Calculated properties

r²SCAN gives Fe3Cr5O12 (R3) a formation energy of -2.14 eV per atom.
r2SCAN+rVV10 gives B5CSc2Ti (Amm2, no. 38) a shear modulus of 237 GPa and a Young's modulus of 529 GPa.